| Crystal | Space group | System | Theory | Substitution energy [eV] |
|---|---|---|---|---|
| In<sub>5</sub>AlN<sub>6</sub> | P3m1 | C dopant on a N site (site 6 of 6), 1/18 substitution | SevenNet-0 (machine-learned potential) | 2.43 |